First-principles data

TaW2(001) surface (Fmmm, #69), slab thickness = 20.4 Å by DFT (r2SCAN) -> work function 4.93 eV
ZnIn2S4, neutral V(In) (4-fold site) in a sheet, 28-site supercell by PW91 (remark: doubtful) -> work function 6.85 eV
NbNiAl2 (I-4m2), (100) surface, 7.5 Å film by DFT (PBE) -> work function 3.98 eV
half-Heusler TaFeSb(110) surface, slab thickness = 10.5 Å by SCAN (remark: doubtful) -> work function 4.23 eV
ScAuGe(100) surface (P4/nmm, #129), slab thickness = 11.9 Å by PW91 -> work function 3.78 eV
Heusler MnCo2Sb(110) surface (Fm-3m, #225), slab thickness = 8.4 Å by DFT-LDA -> work function 4.47 eV
MnP, (100) film, about 10 Å thick, with B for the outermost P by DFT (PBEsol) -> work function 4.98 eV
hexagonal close-packed Pb(10-10) surface, slab thickness = 12.0 Å by DFT (PBEsol) -> work function 3.82 eV; vs observed: Pb (Fm-3m): work function 4.1 eV (approximate value, photoelectric)